According to transition-state theory on HSE06-D3(BJ)//r2SCAN+rVV10, the etch step (*Si)GeHF2 + HF(g) + H2O(g) → *SiH + GeHF3(g) + H2O(g) (HF breaking the last Ge-Si back bond, with H2O as the proton's relay) on Si(111), with one H on each top Si atom (1.15 nm² cell) (remark: r2SCAN+rVV10 missed its lab check on barriers) has a decadic logarithm of the barrier-crossing rate constant in s⁻¹ from the adsorbed state at 25 °C of -20.0, a decadic logarithm of the barrier-crossing rate constant in s⁻¹ from the adsorbed state at 250 °C of -6.7 and a decadic logarithm of the barrier-crossing rate constant in s⁻¹ from the adsorbed state at 600 °C of 0.4.

According to transition-state theory on HSE06-D3(BJ)//r2SCAN+rVV10 with a ωB97M-V cluster correction, the etch step (*O)2SiF2 + HF(g) + HF(g) → (*O)SiF3 + *OH + HF(g) (HF breaking the Si-O back bond, with a second HF as the proton's relay) on amorphous SiO2 with 4.1 F per nm² (at the Si that starts bonded to F at 1.56, F at 1.58, O at 1.60 and O at 1.61 Å, whose 1.61 Å bond breaks, 1.45 nm² cell) (remark: r2SCAN+rVV10 missed its lab check on barriers; a lower adsorbed state, with the proton already passed, may exist; one patch of a glass that a learned potential made; one site of one small amorphous model; the surface is metastable, as it has a lower form) has a decadic logarithm of the barrier-crossing rate constant in s⁻¹ from the adsorbed state at 25 °C of 0.1, a decadic logarithm of the barrier-crossing rate constant in s⁻¹ from the adsorbed state at 250 °C of 5.0 and a decadic logarithm of the barrier-crossing rate constant in s⁻¹ from the adsorbed state at 600 °C of 7.6.

At the transition-state theory on HSE06-D3(BJ)//r2SCAN+rVV10 level, the reaction SiHCl3(g) → SiHCl2* + Cl* (dissociative adsorption; SiHCl2 goes to the Ge atom and Cl to the Si atom) at two bonded surface atoms (bare Si and bare Ge) on H/Si(110) surface, H-covered everywhere but the reaction site (cell cross-section 1.25 nm² parallel to the surface) (remark: r2SCAN+rVV10 missed its lab check on barriers) shows a log k (base 10, s⁻¹) referenced to the adsorbed state, T = 800 °C of 10.3 and a log k (base 10, s⁻¹) referenced to the adsorbed state, T = 1000 °C of 10.5.